Relaxed structures from a DFT study of these cases:
- a 2-atom Pd cluster on bare cubic TaN(100), distorted
- a single Pd adatom on bare cubic TaN(100), distorted
- a 3-atom Pd cluster on bare cubic TaN(100), distorted
- a 4-atom Pd cluster on bare cubic TaN(100), distorted
- a 5-atom Pd cluster on bare cubic TaN(100), distorted
- a 6-atom Pd cluster on bare cubic TaN(100), distorted

They can include metastable forms and reference structures, such as a clean host or a free molecule. Learned potentials proposed many of the starting structures, and made any amorphous part.

A slab (N48Pd4Ta48), relaxed in RPBE with the first 32 atoms held:
100
Lattice="12.4087 0 0 0 12.4087 0 0 0 23.4" pbc="T T F"
N 0 0 2
N 3.102 0 2
N 6.204 0 2
N 9.307 0 2
Ta 1.551 1.551 2
Ta 4.653 1.551 2
Ta 7.755 1.551 2
Ta 10.858 1.551 2
N 0 3.102 2
N 3.102 3.102 2
N 6.204 3.102 2
N 9.307 3.102 2
Ta 1.551 4.653 2
Ta 4.653 4.653 2
Ta 7.755 4.653 2
Ta 10.858 4.653 2
N 0 6.204 2
N 3.102 6.204 2
N 6.204 6.204 2
N 9.307 6.204 2
Ta 1.551 7.755 2
Ta 4.653 7.755 2
Ta 7.755 7.755 2
Ta 10.858 7.755 2
N 0 9.306 2
N 3.102 9.306 2
N 6.204 9.306 2
N 9.307 9.306 2
Ta 1.551 10.858 2
Ta 4.653 10.858 2
Ta 7.755 10.858 2
Ta 10.858 10.858 2
Ta 3.298 9.307 4.118
N 7.788 10.71 4.15
Ta 9.186 0.026 4.174
N 4.649 1.374 4.176
N 10.861 1.412 4.176
N 1.582 1.709 4.155
N 7.728 1.696 4.186
Ta 3.264 3.102 4.197
Ta 9.407 3.098 4.17
N 1.584 4.495 4.158
N 7.731 4.506 4.184
N 4.648 4.83 4.178
N 10.855 4.79 4.175
Ta 2.934 6.21 4.163
Ta 9.184 6.181 4.174
N 4.64 7.598 4.227
N 10.851 7.59 4.185
N 1.583 7.911 4.18
N 7.786 7.905 4.151
Ta 6.089 9.307 4.207
Ta 9.468 9.306 4.168
N 1.584 10.7 4.182
N 4.64 11.017 4.222
N 10.852 11.022 4.186
Ta 2.933 12.403 4.167
Ta 6.077 3.102 4.298
Ta 12.341 3.103 4.285
Ta 0.128 6.21 4.251
Ta 6.289 6.232 4.337
Ta 12.369 9.306 4.283
Ta 0.13 12.399 4.253
Ta 6.289 12.381 4.34
N 3.13 9.304 6.222
Ta 7.669 1.531 6.327
Ta 1.443 1.635 6.33
Ta 4.722 1.586 6.344
Ta 10.958 1.645 6.328
Ta 1.441 4.567 6.333
Ta 4.721 4.617 6.346
Ta 10.957 4.557 6.327
Ta 7.668 4.676 6.324
Ta 7.692 7.662 6.301
Ta 10.973 7.852 6.336
Ta 10.973 10.761 6.336
Ta 7.694 10.953 6.301
N 3.069 0.071 6.369
N 3.069 6.132 6.364
N 9.318 0.008 6.464
N 3.118 3.103 6.548
N 9.299 3.102 6.506
N 9.317 6.197 6.462
Ta 1.458 7.836 6.463
Ta 4.72 7.778 6.531
N 9.315 9.306 6.456
Ta 1.46 10.772 6.466
Ta 4.721 10.838 6.514
N 12.384 0.011 6.647
N 12.382 6.191 6.644
N 6.286 9.307 6.586
N 6.187 0.025 6.81
N 6.24 3.102 6.836
N 6.186 6.181 6.807
N 12.39 3.101 7.039
N 12.347 9.305 7.116
Pd 3.144 6.883 8.507
Pd 3.157 11.677 8.52
Pd 1.68 9.287 8.77
Pd 4.441 9.277 8.868

A slab (N48Pd4Ta48, net moment 0.7 μB), relaxed in r2SCAN+rVV10 with the first 32 atoms held:
100
Lattice="12.4087 0 0 0 12.4087 0 0 0 23.4" pbc="T T F"
N 0 0 2
N 3.102 0 2
N 6.204 0 2
N 9.307 0 2
Ta 1.551 1.551 2
Ta 4.653 1.551 2
Ta 7.755 1.551 2
Ta 10.858 1.551 2
N 0 3.102 2
N 3.102 3.102 2
N 6.204 3.102 2
N 9.307 3.102 2
Ta 1.551 4.653 2
Ta 4.653 4.653 2
Ta 7.755 4.653 2
Ta 10.858 4.653 2
N 0 6.204 2
N 3.102 6.204 2
N 6.204 6.204 2
N 9.307 6.204 2
Ta 1.551 7.755 2
Ta 4.653 7.755 2
Ta 7.755 7.755 2
Ta 10.858 7.755 2
N 0 9.306 2
N 3.102 9.306 2
N 6.204 9.306 2
N 9.307 9.306 2
Ta 1.551 10.858 2
Ta 4.653 10.858 2
Ta 7.755 10.858 2
Ta 10.858 10.858 2
Ta 9.165 0.008 4.117
N 4.607 1.367 4.115
N 1.594 1.741 4.103
N 7.754 1.726 4.137
Ta 3.31 3.115 4.148
Ta 9.447 3.118 4.123
N 1.592 4.48 4.121
N 4.629 4.863 4.1
Ta 0.154 6.208 4.14
Ta 2.893 6.219 4.142
Ta 9.141 6.184 4.079
N 4.63 7.563 4.119
N 10.847 7.605 4.128
N 1.563 7.958 4.107
Ta 3.299 9.304 4.144
Ta 9.451 9.326 4.082
N 1.569 10.662 4.128
N 4.613 11.041 4.103
Ta 2.888 12.407 4.136
Ta 0.135 0 4.218
Ta 6.297 0 4.242
N 10.856 1.397 4.151
Ta 6.063 3.115 4.208
N 7.759 4.488 4.22
N 10.861 4.818 4.159
N 7.775 7.916 4.178
Ta 6.067 9.298 4.213
N 7.755 10.701 4.171
N 10.852 11.038 4.17
Ta 12.316 3.114 4.256
Ta 6.331 6.204 4.281
Ta 12.278 9.311 4.293
Ta 7.633 1.45 6.234
Ta 4.748 1.498 6.223
Ta 1.439 1.599 6.22
Ta 10.968 1.647 6.25
Ta 1.44 4.525 6.243
Ta 4.708 4.65 6.199
N 9.366 6.178 6.193
Ta 1.467 7.79 6.223
Ta 4.73 7.756 6.21
N 9.251 9.377 6.239
Ta 1.5 10.866 6.215
Ta 4.766 10.909 6.214
Ta 10.962 4.519 6.305
Ta 7.613 4.745 6.344
N 3.058 6.197 6.347
Ta 7.616 7.651 6.332
Ta 10.976 7.865 6.335
Ta 10.973 10.745 6.309
Ta 7.638 10.979 6.265
N 3.083 0.01 6.391
N 9.295 0.013 6.357
N 3.13 3.08 6.405
N 9.306 3.088 6.361
N 0.061 6.171 6.415
N 3.147 9.321 6.395
N 6.231 3.106 6.586
N 6.239 9.312 6.567
N 12.373 12.399 6.578
N 6.064 6.194 6.724
N 0.125 9.355 6.713
N 6.148 0.017 6.863
N 0.037 3.06 6.901
Pd 9.042 6.189 8.228
Pd 9.543 8.933 8.265
Pd 11.787 6.437 8.395
Pd 10.24 7.415 10.199

A slab (N48Pd4Ta48), relaxed in RPBE with the first 32 atoms held:
100
Lattice="12.4087 0 0 0 12.4087 0 0 0 23.4" pbc="T T F"
N 0 0 2
N 3.102 0 2
N 6.204 0 2
N 9.307 0 2
Ta 1.551 1.551 2
Ta 4.653 1.551 2
Ta 7.755 1.551 2
Ta 10.858 1.551 2
N 0 3.102 2
N 3.102 3.102 2
N 6.204 3.102 2
N 9.307 3.102 2
Ta 1.551 4.653 2
Ta 4.653 4.653 2
Ta 7.755 4.653 2
Ta 10.858 4.653 2
N 0 6.204 2
N 3.102 6.204 2
N 6.204 6.204 2
N 9.307 6.204 2
Ta 1.551 7.755 2
Ta 4.653 7.755 2
Ta 7.755 7.755 2
Ta 10.858 7.755 2
N 0 9.306 2
N 3.102 9.306 2
N 6.204 9.306 2
N 9.307 9.306 2
Ta 1.551 10.858 2
Ta 4.653 10.858 2
Ta 7.755 10.858 2
Ta 10.858 10.858 2
Ta 9.17 6.199 4.124
N 1.548 7.933 4.149
Ta 9.428 9.314 4.125
N 4.625 1.383 4.153
N 10.86 1.405 4.177
N 1.574 1.718 4.153
N 7.757 1.702 4.177
Ta 3.276 3.107 4.195
Ta 9.429 3.11 4.179
N 1.577 4.491 4.16
N 7.763 4.507 4.238
N 4.636 4.838 4.155
N 10.852 4.803 4.215
Ta 0.129 6.205 4.181
Ta 2.923 6.21 4.192
N 4.637 7.578 4.15
N 10.848 7.614 4.2
N 7.768 7.899 4.233
Ta 3.26 9.3 4.193
N 1.548 10.673 4.161
N 7.756 10.708 4.208
N 4.628 11.014 4.155
N 10.855 11.002 4.216
Ta 2.928 12.402 4.175
Ta 9.19 12.406 4.171
Ta 6.085 3.111 4.253
Ta 12.32 3.116 4.297
Ta 6.317 6.203 4.322
Ta 6.086 9.294 4.264
Ta 0.116 12.402 4.273
Ta 6.29 12.403 4.277
Ta 12.282 9.298 4.363
Ta 4.741 1.495 6.31
Ta 7.648 1.465 6.318
Ta 1.456 1.591 6.311
Ta 10.955 1.631 6.325
Ta 1.453 4.539 6.334
Ta 4.704 4.67 6.296
N 9.345 6.175 6.297
Ta 4.717 7.743 6.294
Ta 1.477 7.783 6.33
N 9.236 9.35 6.333
Ta 1.513 10.867 6.302
Ta 4.751 10.92 6.31
Ta 10.954 4.526 6.401
Ta 7.629 4.741 6.423
Ta 7.623 7.664 6.428
Ta 10.947 10.783 6.406
Ta 7.643 10.97 6.357
N 3.081 0.013 6.509
N 9.309 0.011 6.463
N 3.133 3.082 6.507
N 9.29 3.087 6.462
N 0.041 6.172 6.51
N 3.057 6.192 6.463
Ta 10.95 7.86 6.472
N 3.143 9.32 6.501
N 6.219 3.104 6.69
N 6.219 9.315 6.673
N 12.389 12.402 6.704
N 0.107 9.361 6.786
N 6.085 6.194 6.859
N 6.161 0.022 6.988
N 0.033 3.055 6.993
Pd 9.118 6.233 8.393
Pd 9.573 9.067 8.438
Pd 11.926 6.5 8.573
Pd 10.33 7.515 10.407

A slab (N48Pd5Ta48), relaxed in PBEsol with the first 32 atoms held:
101
Lattice="12.4087 0 0 0 12.4087 0 0 0 23.4" pbc="T T F"
N 0 0 2
N 3.102 0 2
N 6.204 0 2
N 9.307 0 2
Ta 1.551 1.551 2
Ta 4.653 1.551 2
Ta 7.755 1.551 2
Ta 10.858 1.551 2
N 0 3.102 2
N 3.102 3.102 2
N 6.204 3.102 2
N 9.307 3.102 2
Ta 1.551 4.653 2
Ta 4.653 4.653 2
Ta 7.755 4.653 2
Ta 10.858 4.653 2
N 0 6.204 2
N 3.102 6.204 2
N 6.204 6.204 2
N 9.307 6.204 2
Ta 1.551 7.755 2
Ta 4.653 7.755 2
Ta 7.755 7.755 2
Ta 10.858 7.755 2
N 0 9.306 2
N 3.102 9.306 2
N 6.204 9.306 2
N 9.307 9.306 2
Ta 1.551 10.858 2
Ta 4.653 10.858 2
Ta 7.755 10.858 2
Ta 10.858 10.858 2
N 4.669 1.373 4.106
N 10.875 1.404 4.118
N 1.515 1.722 4.117
N 7.757 1.723 4.111
Ta 3.244 3.086 4.122
Ta 6.037 3.096 4.124
N 1.565 4.484 4.12
N 7.737 4.486 4.141
N 4.633 4.771 4.143
N 10.867 4.843 4.114
Ta 2.955 6.21 4.102
Ta 6.33 6.183 4.086
N 4.656 7.598 4.124
N 10.874 7.578 4.108
N 1.542 7.933 4.102
N 7.724 7.911 4.135
Ta 6.035 9.307 4.141
N 1.555 10.689 4.124
N 7.755 10.684 4.11
N 4.649 11.022 4.117
N 10.854 11.018 4.115
Ta 2.987 0.006 4.212
Ta 9.188 0.006 4.197
Ta 9.425 3.129 4.208
Ta 12.264 3.127 4.168
Ta 0.163 6.208 4.16
Ta 9.162 6.2 4.221
Ta 3.235 9.278 4.231
Ta 9.423 9.282 4.194
Ta 12.267 9.311 4.151
Ta 0.143 12.407 4.152
Ta 6.349 12.4 4.155
Ta 1.601 1.462 6.218
Ta 4.579 1.48 6.205
Ta 7.826 1.483 6.203
Ta 10.789 1.557 6.212
Ta 10.782 4.622 6.211
N 3.229 6.127 6.173
N 6.172 6.153 6.162
Ta 10.791 7.768 6.206
Ta 1.619 10.9 6.221
Ta 4.583 10.889 6.216
Ta 7.817 10.916 6.207
Ta 10.793 10.851 6.208
N 6.152 3.075 6.303
Ta 1.569 4.744 6.348
Ta 7.813 4.707 6.336
Ta 1.613 7.704 6.307
Ta 7.806 7.7 6.307
N 3.142 3.081 6.365
N 12.4 3.093 6.421
N 12.331 6.199 6.386
Ta 4.649 7.775 6.395
N 12.401 9.298 6.41
N 6.203 9.391 6.353
N 12.399 12.395 6.45
N 6.218 12.405 6.473
N 9.265 3.084 6.58
N 9.35 6.203 6.616
N 3.085 9.321 6.557
N 9.277 9.313 6.56
N 9.341 12.405 6.649
N 3.096 12.399 6.71
Ta 4.73 4.676 6.776
Pd 2.992 3.989 8.532
Pd 1.534 6.315 8.524
Pd 6.451 7.721 8.512
Pd 6.436 4.995 8.682
Pd 4.147 6.431 8.685

A slab (N48Pd5Ta48), relaxed in PBEsol with the first 32 atoms held:
101
Lattice="12.4087 0 0 0 12.4087 0 0 0 23.4" pbc="T T F"
N 0 0 2
N 3.102 0 2
N 6.204 0 2
N 9.307 0 2
Ta 1.551 1.551 2
Ta 4.653 1.551 2
Ta 7.755 1.551 2
Ta 10.858 1.551 2
N 0 3.102 2
N 3.102 3.102 2
N 6.204 3.102 2
N 9.307 3.102 2
Ta 1.551 4.653 2
Ta 4.653 4.653 2
Ta 7.755 4.653 2
Ta 10.858 4.653 2
N 0 6.204 2
N 3.102 6.204 2
N 6.204 6.204 2
N 9.307 6.204 2
Ta 1.551 7.755 2
Ta 4.653 7.755 2
Ta 7.755 7.755 2
Ta 10.858 7.755 2
N 0 9.306 2
N 3.102 9.306 2
N 6.204 9.306 2
N 9.307 9.306 2
Ta 1.551 10.858 2
Ta 4.653 10.858 2
Ta 7.755 10.858 2
Ta 10.858 10.858 2
Ta 9.166 0 4.138
N 4.645 1.378 4.11
N 10.861 1.391 4.115
N 1.554 1.722 4.115
N 7.764 1.721 4.115
Ta 3.255 3.102 4.142
N 1.558 4.485 4.121
N 7.75 4.483 4.105
N 4.638 4.817 4.119
N 10.844 4.828 4.105
Ta 2.912 6.204 4.075
N 4.638 7.592 4.119
N 10.844 7.58 4.105
N 1.558 7.924 4.121
N 7.75 7.925 4.104
Ta 3.255 9.306 4.141
N 1.554 10.686 4.116
N 7.764 10.688 4.115
N 4.645 11.03 4.109
N 10.861 11.017 4.115
Ta 0.132 0 4.201
Ta 2.953 0 4.153
Ta 6.337 0 4.193
Ta 6.067 3.106 4.207
Ta 9.452 3.103 4.163
Ta 12.29 3.119 4.213
Ta 0.125 6.204 4.15
Ta 6.311 6.204 4.178
Ta 9.145 6.204 4.157
Ta 6.067 9.302 4.206
Ta 9.452 9.305 4.163
Ta 12.29 9.289 4.212
N 3.117 6.204 6.128
Ta 1.487 1.499 6.214
Ta 7.707 1.534 6.203
Ta 4.718 1.576 6.21
Ta 10.899 1.585 6.211
Ta 10.882 4.594 6.208
Ta 7.733 4.656 6.205
Ta 7.733 7.753 6.204
Ta 10.882 7.814 6.208
Ta 4.718 10.832 6.21
Ta 10.899 10.823 6.211
Ta 1.487 10.909 6.213
Ta 7.707 10.874 6.203
Ta 4.732 4.62 6.293
Ta 1.493 4.676 6.292
Ta 1.493 7.731 6.292
Ta 4.732 7.788 6.293
N 3.099 0 6.427
N 9.299 0 6.421
N 3.105 3.046 6.44
N 9.303 6.204 6.426
N 3.105 9.363 6.44
N 9.303 3.083 6.459
N 12.312 6.204 6.538
N 9.302 9.326 6.459
N 6.2 0 6.57
N 12.362 0 6.582
N 0.01 3.084 6.566
N 6.251 3.083 6.577
N 6.272 6.204 6.592
N 0.01 9.324 6.566
N 6.251 9.325 6.577
Pd 3.086 4.195 8.343
Pd 3.086 8.214 8.342
Pd 1.045 6.204 8.416
Pd 5.093 6.204 8.413
Pd 3.061 6.204 10.042

A slab (N48Pd5Ta48), relaxed in PBEsol with the first 32 atoms held:
101
Lattice="12.4087 0 0 0 12.4087 0 0 0 23.4" pbc="T T F"
N 0 0 2
N 3.102 0 2
N 6.204 0 2
N 9.307 0 2
Ta 1.551 1.551 2
Ta 4.653 1.551 2
Ta 7.755 1.551 2
Ta 10.858 1.551 2
N 0 3.102 2
N 3.102 3.102 2
N 6.204 3.102 2
N 9.307 3.102 2
Ta 1.551 4.653 2
Ta 4.653 4.653 2
Ta 7.755 4.653 2
Ta 10.858 4.653 2
N 0 6.204 2
N 3.102 6.204 2
N 6.204 6.204 2
N 9.307 6.204 2
Ta 1.551 7.755 2
Ta 4.653 7.755 2
Ta 7.755 7.755 2
Ta 10.858 7.755 2
N 0 9.306 2
N 3.102 9.306 2
N 6.204 9.306 2
N 9.307 9.306 2
Ta 1.551 10.858 2
Ta 4.653 10.858 2
Ta 7.755 10.858 2
Ta 10.858 10.858 2
Ta 9.174 0.031 4.107
N 4.667 1.353 4.11
N 10.873 1.434 4.135
N 1.532 1.724 4.096
N 7.754 1.709 4.125
Ta 9.472 3.104 4.101
Ta 12.247 3.133 4.099
N 1.602 4.472 4.104
N 7.75 4.485 4.11
N 4.637 4.798 4.115
N 10.836 4.82 4.132
N 4.657 7.587 4.119
N 10.886 7.579 4.119
N 1.537 7.911 4.127
N 7.772 7.926 4.119
Ta 3.245 9.296 4.143
N 1.575 10.688 4.11
N 7.809 10.687 4.114
N 4.625 11.027 4.113
N 10.844 11.022 4.095
Ta 0.145 12.403 4.108
Ta 2.932 0.003 4.185
Ta 3.253 3.066 4.168
Ta 6.085 3.074 4.213
Ta 0.112 6.172 4.248
Ta 2.957 6.205 4.16
Ta 6.33 6.199 4.207
Ta 9.181 6.199 4.172
Ta 6.094 9.317 4.186
Ta 9.488 9.296 4.153
Ta 12.29 9.339 4.234
Ta 6.342 12.4 4.227
N 9.324 0.017 6.23
N 12.303 0.112 6.185
Ta 4.703 1.573 6.201
N 9.332 3.093 6.221
N 12.405 3.081 6.227
Ta 1.518 4.733 6.204
Ta 4.719 4.662 6.205
Ta 7.69 4.734 6.203
Ta 1.496 7.712 6.224
Ta 7.691 7.724 6.211
Ta 4.728 7.766 6.207
Ta 10.902 7.775 6.211
Ta 4.714 10.858 6.204
Ta 7.673 10.896 6.208
Ta 1.558 1.483 6.296
Ta 7.713 1.481 6.336
Ta 10.91 10.852 6.3
N 3.118 3.125 6.429
Ta 10.945 4.673 6.352
N 3.116 9.308 6.396
N 9.301 9.303 6.404
Ta 1.477 10.921 6.382
N 3.153 12.399 6.431
N 3.118 6.225 6.465
N 9.296 6.219 6.465
N 0.025 9.279 6.54
N 6.162 0 6.617
N 6.233 3.116 6.55
N 6.181 6.216 6.646
N 12.4 6.232 6.631
N 6.225 9.305 6.598
Ta 10.836 1.593 6.883
Pd 8.977 1.521 8.71
Pd 0.362 1.643 8.673
Pd 10.862 3.483 8.719
Pd 10.866 12.065 8.678
Pd 1.019 11.515 8.757

A slab (N48Pd5Ta48), relaxed in PBEsol with the first 32 atoms held:
101
Lattice="12.4087 0 0 0 12.4087 0 0 0 23.4" pbc="T T F"
N 0 0 2
N 3.102 0 2
N 6.204 0 2
N 9.307 0 2
Ta 1.551 1.551 2
Ta 4.653 1.551 2
Ta 7.755 1.551 2
Ta 10.858 1.551 2
N 0 3.102 2
N 3.102 3.102 2
N 6.204 3.102 2
N 9.307 3.102 2
Ta 1.551 4.653 2
Ta 4.653 4.653 2
Ta 7.755 4.653 2
Ta 10.858 4.653 2
N 0 6.204 2
N 3.102 6.204 2
N 6.204 6.204 2
N 9.307 6.204 2
Ta 1.551 7.755 2
Ta 4.653 7.755 2
Ta 7.755 7.755 2
Ta 10.858 7.755 2
N 0 9.306 2
N 3.102 9.306 2
N 6.204 9.306 2
N 9.307 9.306 2
Ta 1.551 10.858 2
Ta 4.653 10.858 2
Ta 7.755 10.858 2
Ta 10.858 10.858 2
Ta 9.151 0.004 4.134
N 4.658 1.374 4.104
N 10.85 1.385 4.124
N 1.574 1.73 4.106
N 7.767 1.716 4.119
Ta 3.276 3.102 4.137
Ta 9.495 3.102 4.07
N 1.574 4.473 4.106
N 7.767 4.488 4.119
N 4.659 4.83 4.104
N 10.85 4.819 4.123
Ta 9.151 6.199 4.134
N 4.642 7.584 4.117
N 10.855 7.579 4.125
N 1.552 7.918 4.124
N 7.774 7.929 4.115
Ta 3.25 9.306 4.129
Ta 9.465 9.306 4.131
N 1.552 10.695 4.123
N 7.774 10.683 4.115
N 4.642 11.029 4.117
N 10.854 11.034 4.124
Ta 0.114 0.023 4.226
Ta 2.953 0 4.152
Ta 6.337 0.003 4.218
Ta 6.101 3.102 4.178
Ta 12.289 3.102 4.154
Ta 0.114 6.181 4.226
Ta 2.953 6.203 4.152
Ta 6.337 6.201 4.219
Ta 6.083 9.306 4.197
Ta 12.285 9.306 4.212
N 9.294 3.101 6.121
Ta 1.511 1.481 6.206
Ta 4.696 1.551 6.2
Ta 1.512 4.721 6.205
Ta 4.695 4.653 6.2
Ta 1.491 7.722 6.213
Ta 7.675 7.713 6.214
Ta 4.715 7.774 6.201
Ta 10.939 7.807 6.216
Ta 4.716 10.839 6.201
Ta 10.938 10.806 6.215
Ta 1.492 10.89 6.213
Ta 7.675 10.898 6.214
Ta 7.672 1.513 6.295
Ta 10.92 1.566 6.294
Ta 10.919 4.638 6.293
Ta 7.673 4.691 6.295
N 3.114 3.101 6.388
N 3.101 6.223 6.438
N 9.308 6.261 6.424
N 3.114 9.306 6.399
N 9.317 9.306 6.394
N 3.101 12.389 6.438
N 9.307 12.35 6.425
N 0.104 3.102 6.543
N 6.142 3.102 6.596
N 6.151 6.22 6.597
N 12.392 6.222 6.587
N 0.052 9.306 6.607
N 6.219 9.306 6.581
N 6.151 12.392 6.598
N 12.391 12.389 6.588
Pd 9.321 1.087 8.339
Pd 9.32 5.117 8.34
Pd 7.317 3.102 8.413
Pd 11.36 3.103 8.409
Pd 9.348 3.101 10.037

A slab (N48Pd5Ta48), relaxed in PBEsol with the first 32 atoms held:
101
Lattice="12.4087 0 0 0 12.4087 0 0 0 23.4" pbc="T T F"
N 0 0 2
N 3.102 0 2
N 6.204 0 2
N 9.307 0 2
Ta 1.551 1.551 2
Ta 4.653 1.551 2
Ta 7.755 1.551 2
Ta 10.858 1.551 2
N 0 3.102 2
N 3.102 3.102 2
N 6.204 3.102 2
N 9.307 3.102 2
Ta 1.551 4.653 2
Ta 4.653 4.653 2
Ta 7.755 4.653 2
Ta 10.858 4.653 2
N 0 6.204 2
N 3.102 6.204 2
N 6.204 6.204 2
N 9.307 6.204 2
Ta 1.551 7.755 2
Ta 4.653 7.755 2
Ta 7.755 7.755 2
Ta 10.858 7.755 2
N 0 9.306 2
N 3.102 9.306 2
N 6.204 9.306 2
N 9.307 9.306 2
Ta 1.551 10.858 2
Ta 4.653 10.858 2
Ta 7.755 10.858 2
Ta 10.858 10.858 2
N 10.898 1.415 4.09
N 4.717 1.453 4.138
N 7.618 1.6 4.135
N 1.524 1.694 4.09
N 1.514 4.62 4.088
N 7.893 4.701 4.082
N 10.836 4.733 4.105
N 4.488 4.85 4.118
N 4.663 7.742 4.083
N 7.762 7.78 4.104
N 1.515 10.725 4.118
N 7.925 10.689 4.105
N 4.472 10.788 4.097
N 10.881 10.905 4.097
Ta 2.991 -0.001 4.177
Ta 9.218 0.028 4.166
Ta 3.176 3.101 4.191
Ta 9.355 3.057 4.175
Ta 12.282 3.108 4.172
Ta 6.136 3.202 4.167
Ta 6.208 6.122 4.157
Ta 2.898 6.377 4.158
Ta 9.507 6.413 4.157
Ta 12.375 6.375 4.22
Ta 2.909 9.128 4.157
Ta 9.52 9.145 4.187
Ta 12.366 9.116 4.158
Ta 6.202 9.388 4.179
Ta 6.222 12.28 4.169
Ta 0.141 12.402 4.153
N 1.412 7.768 4.978
N 10.949 7.751 5.107
Ta 1.662 1.622 6.201
Ta 4.595 1.575 6.241
Ta 7.715 1.562 6.217
Ta 10.747 1.596 6.196
Ta 1.622 4.456 6.202
Ta 4.624 4.5 6.225
Ta 7.622 4.522 6.185
Ta 10.734 4.545 6.226
N 0.011 5.711 6.182
N 9.102 5.991 6.178
Ta 7.654 7.721 6.223
Ta 4.825 7.789 6.171
N 0.057 9.599 6.229
Ta 4.722 10.879 6.182
Ta 7.71 10.944 6.183
Ta 1.485 11.045 6.305
Ta 10.833 11.173 6.265
N 0.027 0.182 6.383
N 3.146 6.128 6.429
N 6.162 6.11 6.448
N 3.191 9.4 6.413
N 9.215 9.44 6.384
N 3.167 0.001 6.532
N 6.166 0.04 6.505
N 12.38 3 6.457
N 6.258 9.374 6.547
N 9.189 0.071 6.58
N 6.135 3.004 6.599
N 9.181 3.063 6.589
N 3.161 3.049 6.771
Ta 2.041 7.795 6.873
Ta 10.932 8.552 7.074
Pd 12.309 6.472 8.02
Pd 9.492 6.56 8.089
Pd 12.062 10.462 8.565
Pd 1.281 8.421 9.146
Pd 10.97 8.15 9.564

A slab (N48Pd5Ta48, net moment 0.2 μB), relaxed in r2SCAN+rVV10 with the first 32 atoms held:
101
Lattice="12.4087 0 0 0 12.4087 0 0 0 23.4" pbc="T T F"
N 0 0 2
N 3.102 0 2
N 6.204 0 2
N 9.307 0 2
Ta 1.551 1.551 2
Ta 4.653 1.551 2
Ta 7.755 1.551 2
Ta 10.858 1.551 2
N 0 3.102 2
N 3.102 3.102 2
N 6.204 3.102 2
N 9.307 3.102 2
Ta 1.551 4.653 2
Ta 4.653 4.653 2
Ta 7.755 4.653 2
Ta 10.858 4.653 2
N 0 6.204 2
N 3.102 6.204 2
N 6.204 6.204 2
N 9.307 6.204 2
Ta 1.551 7.755 2
Ta 4.653 7.755 2
Ta 7.755 7.755 2
Ta 10.858 7.755 2
N 0 9.306 2
N 3.102 9.306 2
N 6.204 9.306 2
N 9.307 9.306 2
Ta 1.551 10.858 2
Ta 4.653 10.858 2
Ta 7.755 10.858 2
Ta 10.858 10.858 2
Ta 9.158 0.041 4.095
N 4.674 1.34 4.146
N 10.882 1.458 4.088
N 7.75 1.721 4.146
N 1.51 1.751 4.096
Ta 9.469 3.13 4.116
Ta 12.236 3.178 4.094
N 1.625 4.468 4.131
N 4.601 4.806 4.103
Ta 2.916 6.218 4.145
Ta 9.17 6.19 4.142
N 4.639 7.566 4.114
N 1.532 7.942 4.132
N 7.783 7.93 4.136
Ta 3.287 9.294 4.142
Ta 9.506 9.294 4.133
N 1.614 10.681 4.114
N 7.808 10.683 4.12
N 4.62 11.038 4.13
N 10.832 11.039 4.104
Ta 0.163 12.399 4.103
Ta 2.914 0.027 4.204
Ta 3.283 3.055 4.157
Ta 6.072 3.076 4.247
N 7.744 4.484 4.163
N 10.819 4.844 4.201
Ta 6.311 6.2 4.23
N 10.887 7.585 4.168
Ta 6.081 9.308 4.19
Ta 0.109 6.182 4.299
Ta 12.3 9.362 4.307
Ta 6.34 12.407 4.28
N 9.342 0.039 6.212
N 12.295 0.14 6.185
Ta 4.735 1.565 6.235
N 9.351 3.081 6.222
N 12.378 3.064 6.221
Ta 1.454 4.732 6.229
Ta 4.766 4.704 6.219
Ta 1.484 7.687 6.244
Ta 4.752 7.697 6.222
Ta 7.626 7.676 6.239
Ta 10.905 7.833 6.25
Ta 4.724 10.889 6.223
Ta 7.663 10.957 6.224
Ta 1.567 1.462 6.299
Ta 7.642 4.77 6.252
Ta 10.952 10.854 6.323
Ta 7.697 1.456 6.382
N 3.117 3.116 6.384
Ta 10.985 4.685 6.429
N 9.291 6.226 6.431
N 3.125 9.312 6.351
N 9.301 9.322 6.366
Ta 1.414 10.908 6.423
N 3.139 12.393 6.444
N 3.103 6.209 6.451
N 6.255 3.115 6.591
N 0.047 9.256 6.647
N 6.228 9.309 6.577
N 6.141 0.004 6.735
N 12.364 6.269 6.713
Ta 10.82 1.601 6.928
N 6.171 6.216 6.88
Pd 0.393 1.659 8.69
Pd 10.882 12.05 8.712
Pd 8.959 1.498 8.757
Pd 10.87 3.513 8.769
Pd 1.049 11.518 8.813
